First-principles data

We ran r2SCAN+rVV10 on a TiSi2(111) (Fddd)/Ca4Bi2O(001) junction (remark: this method failed a lab check: work of separation) and found that its ideal work of separation (W_sep) is 0.964 J/m². When amorphous SiO2/HfO2 with a mixed-oxide dipole layer (50% Ge, 50% Tb) is calculated with r2SCAN (remark: a learned potential made the glass), the shift in threshold voltage is -0.216 V, the additional thickness is 2.66 Å and the E_form per cation w.r.t. crystalline oxide is 0.034 eV.